{"formula": "slab model of the tetragonal Hf0.5Zr0.5O2 (101) surface (P42/nmc, free-standing, 5 cation layers)", "case": "indexed with a 3.6 × 3.6 × 5.2 Å unit cell, Hf and Zr alternating plane by plane, on every face 1 × (3 O substituted by 2 N) per 45 Å² cell", "xc": "r²SCAN+rVV10", "remark": "not checked against measurements; it may have no barrier to the lower form; only metastable", "Δd_1,2/d_bulk (cation layers counted from the higher-vacuum-level face) [%]": -1.0, "Δd_2,3/d_bulk (cation layers counted from the higher-vacuum-level face) [%]": 1.1, "Δd_3,4/d_bulk (cation layers counted from the higher-vacuum-level face) [%]": 1.7, "Δd_4,5/d_bulk (cation layers counted from the higher-vacuum-level face) [%]": -2.8}
{"formula": "slab model of the tetragonal HfO2 (001) surface (P42/nmc, free-standing, 6 cation layers)", "case": "planes indexed in a 3.6 × 3.6 × 5.2 Å lattice, strained by +3% along both in-plane axes, bare surfaces", "xc": "r²SCAN+rVV10", "remark": "this method missed its lab check; it may have no barrier to the lower form; only metastable", "percent change in the distance between cation planes 1 and 2 with respect to the bulk (counting inward from each surface and averaging the two) [%]": 7.5, "percent change in the distance between cation planes 2 and 3 with respect to the bulk (counting inward from each surface and averaging the two) [%]": -0.5, "percent change in the distance between cation planes 3 and 4 with respect to the bulk (counting inward from each surface and averaging the two) [%]": 1.4}